Q: What does r2SCAN meta-GGA give for non-crystalline Co₅₇Fe₂₈B₈Zr₇ (remark: a learned potential made the glass)?
A: The vibrational specific heat (harmonic, T = 100 K) is 0.233 J/g·K, the vibrational specific heat (harmonic, T = 150 K) is 0.315 J/g·K, the vibrational specific heat (harmonic, T = 200 K) is 0.359 J/g·K, the vibrational specific heat (harmonic, T = 250 K) is 0.384 J/g·K, the vibrational specific heat (harmonic, T = 300 K) is 0.399 J/g·K and the vibrational specific heat (harmonic, T = 400 K) is 0.416 J/g·K.